DFT results

Formula	Symmetry	Method	Energy of mixing from Sr2HgGe and Ca2HgGe in the Fm-3m structure [meV/atom]
Sr3CaHg2Ge2	P-4m2	hybrid DFT (HSE06)	5.695